First-principles data

OH-terminated α-cristobalite SiO$_2$(101) with 4.9 single Si-OH groups per nm², band of the bend of OH bonded to Hf (mixed with the bend of OH bonded to Hf and Si; Hf-O stretch of OH bonded to Hf; the lower in wavenumber of 2 such; one mode per cell) at the reacting site after the step Hf-O-H* + SiMe3(NMe2) → Hf-O-SiMe3* + HNMe2 (earlier: HfCl4 binds at O-H and loses Cl as HCl, then H2O replaces the grafted group's Cl with OH, releasing HCl (three times)), 1.6 nm² cell by r2SCAN+rVV10 (remark: such values missed their lab check in r2SCAN+rVV10; the product may have lower forms; less sure, as it couples to atoms that were held) => band position (harmonic approximation) 521 cm⁻¹